Computed values

reidite (ZrSiO4) in I41/a, at 16 GPa by HSE06+BSE => Eb (lowest direct exciton) 0.776 eV, spectral position of the lowest-energy bright exciton 5.581 eV, absorption edge at α = 10 μm⁻¹ 5.451 eV, 589 nm reflectivity 12.60 %, n(589 nm) 2.100; vs experiment: ZrSiO4 (zircon, I41/amd) at ambient pressure: refractive index 1.926 (at 589 nm, natural mineral)
cadmium cyanamide in R-3m, #166, (0001) biaxial strain, ε = -2.4% by vdW-DF3-opt1 => electron effective mass m* 0.71 mₑ
Pt3AuZn4 in P4/mmm, +1.5% uniaxial strain along [100] by r2SCAN meta-GGA => density of states N(E) averaged over approximately EF ± 0.2 eV 0.227 states/eV per atom, elastic strain energy 1.353 meV per atom, uniaxial normal stress (compression negative) 2.074 GPa
InGaSe3 in R3m by r2SCAN+D3(BJ) => theoretical density 5.960 g/cc, mean nearest-neighbour distance 2.616 Å, a 3.830 Å, cell parameter along the c axis 27.73 Å, mean first-shell distance ⟨R⟩ for the Se site 2.713 Å
Zn₃Cd₃Se₅Te in C2/m, #12 by r2SCAN meta-GGA => average nearest-neighbor distance at the 6-coordinate Cd site 2.840 Å
MgNbCu₂ in Fm-3m, #225 by DFT-LDA => enthalpy of formation 0.09 eV atom⁻¹
C₆H₈N₂O₂ in P2₁/c, #14, at 2 GPa by r2SCAN+D3(BJ) (remark: without LO-TO splitting) => maximum zone-center phonon frequency (no LO-TO splitting) 3196 cm⁻¹
MnGaO₃ in P6₃/mmc, #194 by r2SCAN meta-GGA => a 3.207 Å, cell parameter along the c axis 11.73 Å, theoretical density 5.485 g/cc, mean nearest-neighbour distance 1.956 Å
molybdenum diselenide in P-6m2, #187 by rev-vdW-DF2 => absorption edge at α = 10 μm⁻¹ 1.694 eV, 589 nm reflectivity 46.59 %, n(589 nm) 4.924, imaginary part of the refractive index at 589 nm 1.335, n(193 nm) 1.145, imaginary part of the refractive index at 193 nm 1.793; vs experiment: MoSe2 (P63/mmc): refractive index 4.22
Pd₅Ni₄ in C2/m, #12 by PET-OMat-S (machine-learned potential) => bulk modulus B0 174 GPa
Cd₇HgS₇Se in R3m, #160 by Stillinger-Weber (force field) => volume per atom 25.2 Å³ per atom
Mg4Sn3S7 in Imm2, at 0.5 GPa by HSE06 hybrid DFT => a 3.794 Å, cell length b 5.534 Å, cell parameter along the c axis 27.66 Å, theoretical density 3.876 g/cc, mean nearest-neighbour distance 2.624 Å, minimum first-shell coordination distance d_min of Mg 2.533 Å
Ga₂Al₄As₃Sb₃ in P3m1, #156 by PET-OMAD-S+D3(BJ) (machine-learned potential) (remark: without LO-TO splitting) => maximum zone-center phonon frequency (no LO-TO splitting) 367 cm⁻¹
Ag₂Sb₂MnSe₆ in C2/m, #12 by r2SCAN meta-GGA => density of states N(E) averaged over approximately EF ± 0.4 eV 0.381 states/eV per atom, spin polarisation near the Fermi level 35.20 %, highest spin magnetic moment among all atomic sites 4.283 Bohr magnetons
Li2PbF6 in P321 by HISS (remark: doubtful) => mh* (harmonic average over directions) 4.356 mₑ
Co7GeSi6 in P4/mmm by DFT (PBEsol) => magnetic moment per atom 0.24 μB per atom